Calculated properties

Calculations on Ta₂PbSi (Pmn2₁) with GGA-PBE yield a mean atomic volume of 19.9 Å³/atom.
Calculations on rock-salt tantalum(IV) carbide (-3% (001) biaxial strain) with GGA-PBE yield a minimum optical phonon frequency ω_min at the Γ point (imaginary modes negative) of 494.1 cm-1.
With GGA-PBE, we obtain for Sr₂F₃Cl (R3m) (at p = 2 GPa) a mean atomic volume of 19.8 Å³/atom.
With SevenNet-l3i5 (machine-learned potential), we obtain for ordered Hf₀.₅Ti₀.₅O (P-6) a C44 of 120.9 GPa, an isotropic Poisson ratio (VRH) of 0.302, an isotropic aggregate V_P of 6.063 km s⁻¹, an isotropic aggregate V_S of 3.228 km s⁻¹ and a θ_D from elastic constants of 479.2 K.
With GGA-PBE, we obtain for VRuSi (P-62m) (using the MoRuSi cell parameters) a calculated energy band gap of 0.00 eV.
With GGA-PBE, we obtain for B2 caesium bromide a mean atomic volume of 41.3 Å³/atom.
Calculations on La₄TiCr₂O₁₂ (R-3) with r²SCAN yield a magnetic moment per atom of 0.00 μB per atom.
Calculations on ordered Ge₀.₃₇₅Si₀.₆₂₅ (Pmm2) (+1.5% (001) biaxial strain) with SevenNet-0 (machine-learned potential) yield a mean atomic volume of 21.9 Å³/atom.